Task: estimate the r2SCAN+rVV10 result for KLaHg2Cl8 (P-1).
Answer: zz component of the Hg electric-field-gradient tensor in its principal axis system -41.0 ×10²¹ V/m², η of the EFG at Hg 0.54, size of the Hg NMR quadrupolar coupling C_Q 383 MHz and highest ν_NQR(Hg) 201 MHz

Task: estimate the r2SCAN result for Sc5Au (C2/m).
Answer: zz component of the Au electric-field-gradient tensor in its principal axis system -13.8 ×10²¹ V/m², η of the EFG at Au 0.69, size of the Au NMR quadrupolar coupling C_Q 183 MHz and highest ν_NQR(Au) 98.4 MHz

Q: What does r2SCAN give for LaPd2PtSi (P4mm)?
A: The zz component of the Pt electric-field-gradient tensor in its principal axis system is -31.8 ×10²¹ V/m² and the η of the EFG at Pt is 0.00.

Task: estimate the r2SCAN result for Sc2AuZn3 (Fmmm).
Answer: zz component of the Au electric-field-gradient tensor in its principal axis system 37.3 ×10²¹ V/m², η of the EFG at Au 0.03, size of the Au NMR quadrupolar coupling C_Q 493 MHz and highest ν_NQR(Au) 247 MHz

Task: estimate the r2SCAN result for Rh12IrPt3 (P4/mmm).
Answer: zz component of the Ir electric-field-gradient tensor in its principal axis system -1.97 ×10²¹ V/m², η of the EFG at Ir 0.00, size of the Ir NMR quadrupolar coupling C_Q 38.8 MHz and highest ν_NQR(Ir) 19.4 MHz

Q: What does r2SCAN give for Y2HgO4 (C2/m)?
A: The zz component of the Hg electric-field-gradient tensor in its principal axis system is -64.6 ×10²¹ V/m², the η of the EFG at Hg is 0.16, the size of the Hg NMR quadrupolar coupling C_Q is 605 MHz and the highest ν_NQR(Hg) is 303 MHz.

Q: What does r2SCAN give for RhPt2Au (P4/mmm)?
A: The zz component of the Pt electric-field-gradient tensor in its principal axis system is 0.73 ×10²¹ V/m², the η of the EFG at Pt is 0.00, the zz component of the Au electric-field-gradient tensor in its principal axis system is 1.78 ×10²¹ V/m², the η of the EFG at Au is 0.00, the size of the Au NMR quadrupolar coupling C_Q is 23.6 MHz and the highest ν_NQR(Au) is 11.8 MHz.

Task: estimate the r2SCAN result for ScPt2In (P4/mmm).
Answer: zz component of the Pt electric-field-gradient tensor in its principal axis system -11.6 ×10²¹ V/m² and η of the EFG at Pt 0.01

Q: What does r2SCAN give for Ti2IrPt (P4/mmm)?
A: The zz component of the Ir electric-field-gradient tensor in its principal axis system is 5.00 ×10²¹ V/m² and the η of the EFG at Ir is 0.00.

Q: What does r2SCAN give for AcIr3Ge2 (P6/mmm)?
A: The zz component of the Ir electric-field-gradient tensor in its principal axis system is -8.28 ×10²¹ V/m², the η of the EFG at Ir is 0.65, the size of the Ir NMR quadrupolar coupling C_Q is 163 MHz and the highest ν_NQR(Ir) is 87.2 MHz.

Q: What does r2SCAN+rVV10 give for KCeAuSe3 (Cmcm)?
A: The zz component of the Au electric-field-gradient tensor in its principal axis system is -9.67 ×10²¹ V/m², the η of the EFG at Au is 0.18, the size of the Au NMR quadrupolar coupling C_Q is 128 MHz and the highest ν_NQR(Au) is 64.3 MHz.

Q: What does r2SCAN give for Rb3OsO4(OH)2 (P21/m)?
A: The zz component of the Os electric-field-gradient tensor in its principal axis system is -12.6 ×10²¹ V/m², the η of the EFG at Os is 0.62, the size of the Os NMR quadrupolar coupling C_Q is 263 MHz and the highest ν_NQR(Os) is 140 MHz.

Task: estimate the r2SCAN result for La3Co7Pt2 (R-3m).
Answer: zz component of the Pt electric-field-gradient tensor in its principal axis system -18.7 ×10²¹ V/m² and η of the EFG at Pt 0.00

Task: estimate the r2SCAN result for Y2ScAl (P4mm).
Answer: zz component of the Sc electric-field-gradient tensor in its principal axis system 0.20 ×10²¹ V/m², η of the EFG at Sc 0.24, size of the Sc NMR quadrupolar coupling C_Q 1.08 MHz, highest ν_NQR(Sc) 0.230 MHz, zz component of the Al electric-field-gradient tensor in its principal axis system -1.69 ×10²¹ V/m² and η of the EFG at Al 0.09

Q: What does r2SCAN give for MgMnPt4Al2 (R-3m)?
A: The zz component of the Mn electric-field-gradient tensor in its principal axis system is -0.07 ×10²¹ V/m².

Q: What does r2SCAN give for YbPtIn2 (Cmcm)?
A: The zz component of the Pt electric-field-gradient tensor in its principal axis system is 8.16 ×10²¹ V/m² and the η of the EFG at Pt is 0.93.

Task: estimate the r2SCAN+rVV10 result for CsTl2HgBr6 (Cm).
Answer: zz component of the Hg electric-field-gradient tensor in its principal axis system -20.8 ×10²¹ V/m², η of the EFG at Hg 0.01, size of the Hg NMR quadrupolar coupling C_Q 195 MHz and highest ν_NQR(Hg) 97.4 MHz

Task: estimate the r2SCAN result for Y5AlSi2 (I4/mcm).
Answer: zz component of the Al electric-field-gradient tensor in its principal axis system 0.14 ×10²¹ V/m², size of the Al NMR quadrupolar coupling C_Q 0.486 MHz and highest ν_NQR(Al) 0.146 MHz

Task: estimate the r2SCAN result for Mg6IrZn (I4/mmm).
Answer: zz component of the Ir electric-field-gradient tensor in its principal axis system -6.27 ×10²¹ V/m², η of the EFG at Ir 0.00, size of the Ir NMR quadrupolar coupling C_Q 124 MHz and highest ν_NQR(Ir) 61.8 MHz

Q: What does r2SCAN+rVV10 give for RbAuPSe2S (C2/m)?
A: The zz component of the Au electric-field-gradient tensor in its principal axis system is -48.1 ×10²¹ V/m² and the η of the EFG at Au is 0.05.

Task: estimate the r2SCAN result for ScIrIn2 (Cmcm).
Answer: zz component of the Ir electric-field-gradient tensor in its principal axis system -13.3 ×10²¹ V/m² and η of the EFG at Ir 0.82

Task: estimate the r2SCAN+rVV10 result for mercury(I) azide (HgN3) (P21/c).
Answer: zz component of the Hg electric-field-gradient tensor in its principal axis system -57.9 ×10²¹ V/m², η of the EFG at Hg 0.12, size of the Hg NMR quadrupolar coupling C_Q 541 MHz and highest ν_NQR(Hg) 271 MHz

Task: estimate the r2SCAN result for Y2Mg3Au2 (C2/m).
Answer: zz component of the Au electric-field-gradient tensor in its principal axis system -12.9 ×10²¹ V/m², η of the EFG at Au 0.46, size of the Au NMR quadrupolar coupling C_Q 170 MHz and highest ν_NQR(Au) 88.2 MHz

Q: What does r2SCAN+rVV10 give for SrHgTc2O8 (P-3m1)?
A: The zz component of the Hg electric-field-gradient tensor in its principal axis system is 0.54 ×10²¹ V/m² and the η of the EFG at Hg is 0.00.